Computed values

Al2S5Zr (P3m1); r2SCAN+rVV10; D_calc: 3.05 g/cm3; energy relative to competing phases: 23 meV per atom; atomisation energy per atom: 5.04 eV/atom; density of states at the Fermi energy: 0.03 per eV per atom
Mn4PdPt3 (I4/mmm); r2SCAN; bulk modulus K: 173 GPa
La5YGe4 (R3); r2SCAN; D_calc: 5.98 g/cm3; energy relative to competing phases: 37 meV per atom; atomisation energy per atom: 4.81 eV/atom; density of states at the Fermi energy: 0.51 per eV per atom
BaNb2Ni (Amm2); r2SCAN; D_calc: 5.27 g/cm3; energy relative to competing phases: 38 meV per atom; atomisation energy per atom: 4.98 eV/atom; density of states at the Fermi energy: 0.93 per eV per atom
Ca2La4N6Ni3 (I4mm); PBEsol+DMFT at 600 K with a fixed double counting; magnetic-ion contribution to the states at the poorer edge of the DMFT gap (0 if there is no gap or a wide band sets it): 0.00 %
Cd5Hg3Pd5S3 (Pmmm); r2SCAN+rVV10; D_calc: 9.93 g/cm3; energy relative to competing phases: 146 meV per atom; atomisation energy per atom: 2.89 eV/atom; density of states at the Fermi energy: 0.28 per eV per atom
Ir5Sc2Ta3 (Cmcm); r2SCAN; net magnetic moment μ: 0.0 μB per atom
O2STh2 (P-3m1); r2SCAN; bulk modulus K: 127 GPa